Computed values

| crystal | space group | system | functional | remark | result |
|---|---|---|---|---|---|
| rhombohedral Bi2S2Se | R-3m, No. 166 | - | DFT (LDA) | - | CBM effective mass 0.17 mₑ |
| tetragonal Zn2RuLa3 | P4/mmm, No. 123 | -2.4% (001) biaxial strain, out-of-plane dimension fixed | hybrid DFT (HSE06) | - | calculated VBM–CBM gap 0.00 eV |
| rhombohedral As3SbSe2Te4 | R3m, No. 160 | - | SevenNet-l3i5+D3(BJ) (machine-learned potential) | - | heat of formation -0.07 eV/atom |
| rock-salt ZrN | Fm-3m | -2.4% biaxial strain in the (111) plane, other dimensions held | MACE-MPA-0 (machine-learned potential) | - | lowest Γ-point phonon frequency excluding acoustic modes (imaginary reported as negative) 456.6 1/cm |
| monoclinic Mo3S2SeTe3 | Cm, No. 8 | at 6 gigapascals | DFT (LDA) | - | calculated smallest valence-to-conduction band gap at the same k-point 0.785 eV |
| CaI2 | P-62m | - | DD-RSH-CAM+SOC | - | calculated smallest valence-to-conduction band gap at the same k-point 4.410 eV |
| monoclinic BiLa3O3 | C2/m, No. 12 | - | hybrid DFT (HSE06) | - | heat of formation -2.91 eV/atom |
| MgCd2ZnTe4 | R3m | - | hybrid DFT (HSE06) | - | mass density 5.135 g/cc; average nearest-neighbor distance 2.764 Å; cell parameter a 4.545 Å; lattice constant c 44.74 Å; average of the 4 shortest interatomic distances from the Te site 2.789 Å |
| MgAu2SnTe4 | I-4 | - | HISS+SOC | - | atomic volume 32.2 A^3/atom |
| tetragonal ordered Ga0.2Al0.8P | I-4, No. 82 | - | GFN1-xTB (tight binding) | - | G_VRH 36.21 GPa; Hill Young's modulus E_H 91.42 GPa; elastic stiffness coefficient c11 105.5 GPa; elastic stiffness coefficient c12 39.94 GPa; elastic stiffness coefficient c13 47.10 GPa; elastic stiffness coefficient c33 97.24 GPa |
| LiVF6 | C2/m | +2.4% uniaxial strain along [001] | DFT (r2SCAN) | doubtful: two programs disagree under PBEsol | uniaxial normal stress (compression negative) 0.659 GPa |
| rhombohedral NiPtCoSi3 | R3m, No. 160 | - | optB88-vdW | - | DOS near E_F (about ±0.2 eV) 0.507 states/eV per atom |
| tetragonal ZnPt2Y | P4/mmm, No. 123 | - | N12 | - | lowest Γ-point phonon frequency excluding acoustic modes (imaginary reported as negative) 54.59 1/cm |
| monoclinic MoAsP | C2/m, No. 12 | - | PET-OMAD-S (machine-learned potential) | - | atomic volume 15.5 A^3/atom |
| rhombohedral ScTlF6 | R-3, No. 148 | - | HISS | - | calculated VBM–CBM gap 7.49 eV |
| rhombohedral AlB3As4 | R3m, No. 160 | at 20 gigapascals | DFT-PBEsol | - | lowest Γ-point phonon frequency excluding acoustic modes (imaginary reported as negative) 38.35 1/cm |
| orthorhombic MoV2O8 | Cmm2, No. 35 | +2% (001) biaxial strain, out-of-plane dimension fixed | hybrid DFT (HSE06) | - | calculated VBM–CBM gap 2.11 eV |
| monoclinic ordered Sr0.5Ca0.5O2 | C2, No. 5 | - | r²SCAN-L | - | heat of formation -2.11 eV/atom |
| monoclinic C2H6Zn | P2_1/c, No. 14 | at 2 gigapascals | PET-OMat-S+D3(BJ) (machine-learned potential) | - | lowest Γ-point phonon frequency excluding acoustic modes (imaginary reported as negative) 71.07 1/cm |
| tetragonal Ga2SbS4 | I4/m, No. 87 | - | MACE-MPA-0 (machine-learned potential) | - | elastic stiffness coefficient c44 9.14 GPa; isotropic Poisson ratio (VRH) 0.127; isotropic aggregate V_P 3.083 km s⁻¹; polycrystalline shear wave velocity 2.015 km s⁻¹; θ_D^el 223.3 K |
| SnGeSi | P-3m1 | +5.4% shear strain between [11-20] and [1-100] | r²SCAN+SOC | - | DOS near E_F (about ±0.2 eV) 0.043 states/eV per atom; energy relative to the unstrained structure 10.51 meV atom⁻¹; shear component of the stress tensor 2.390 GPa |
| triclinic Mg6SO3Se2 | P1, No. 1 | at 3 gigapascals | hybrid DFT (HSE06) | - | calculated smallest valence-to-conduction band gap at the same k-point 3.922 eV |
| MnPt5 | Cmmm | +1% biaxial strain in the (010) plane | SCAN+rVV10 | - | DOS near E_F (about ±0.2 eV) 0.773 states/eV per atom; electron spin polarization in an energy window around E_F 19.86 %; largest local magnetic moment (spin contribution) 4.106 μ_B |
| monoclinic CuRuNbW | P2/m, No. 10 | - | DFT-PBEsol | - | DOS near E_F (about ±0.2 eV) 0.683 states/eV per atom; average band velocity magnitude at E_F 4.630 10⁵ m/s; G_VRH 88.52 GPa; Hill Young's modulus E_H 237.9 GPa; free-carrier plasma energy averaged over all directions 5.955 eV; orientationally averaged ρλ figure of merit 8.143 10⁻¹⁶ Ω m² |